formula & symmetry & system & method & shortest interatomic distance to Ar at the core [Å] & Löwdin charge on Ar at the dislocation core [e] & lowest-energy site to core center distance [Å] & percentage excess in Voronoi volume at its preferred site in the pristine core [%] \\
\hline
hexagonal Ru & P6$_{3}$/mmc & Ar on Ru's site at the prismatic ⟨a⟩ edge dislocation, Burgers vector b = 1/3⟨11-20⟩, dislocation line ∥ [0001], glide plane (1-100), defect spacing along the line 8.5 Å & PBEsol & 2.56 & 0.30 & 1.8 & 21.2 \\